PBEsol at r2SCAN's lattice gives Al on Zn's site next to N on O's site in wurtzite ZnO in P63mc (charge 0, Cs symmetry) a bond length r(Al–N) in the defect centre of 1.821 Å.